When a surface Mo atom (bonded to O and 10 Mo, and to 2 C of the adsorbate; 1.1 Å below the adsorbate-free surface's top heavy atom) beside intact adsorbed C2H4 on Mo(110) with half a monolayer of O adsorbed at three-fold hollows in a (2×1) pattern (surface coverage 0.89 nm⁻²) is calculated with r2SCAN+rVV10 (remark: a bond of the surface opens), the bond length Mo-O is 2.10 Å, the shortest bond length Mo-Mo is 2.54 Å, the longest bond length Mo-Mo is 3.21 Å, the shortest bond length Mo-C (to the adsorbate) is 2.20 Å and the longest bond length Mo-C (to the adsorbate) is 2.40 Å.